First-principles data

- rutile TiO2 [P42/mnm], Mn on Ti's site, charge +1, spin 2, about C1 symmetry: DD-PBE0 on HSE06 geometries (remark: a lower, rearranged state exists) spin population summed over all Mn atoms 2.76 electrons, spin population summed over all O atoms 1.25 electrons, spin population summed over all Ti atoms -0.01 electrons